Crystal; Case; Method; Remark; Shortest Rh_ads–Rh_surf distance [angstrom]; Closest C(ads)–Rh(surf) contact [angstrom]; Closest O(ads)–Al(surf) contact [angstrom]; Maximum Rh–C bond distance in the adsorbate [angstrom]; Maximum C–O bond distance in the adsorbate [angstrom]; d_max(C-C) within the adsorbate [angstrom]
Rh(hfac)(CO)2 adsorbed on Rh(211) precovered with 5.6 Al per nm²; 1.78 nm² cell, hfac: hexafluoroacetylacetonate; rev-vdW-DF2; it may split as it lands; 2.70; 1.94; 1.91; 2.22; 1.40; 1.52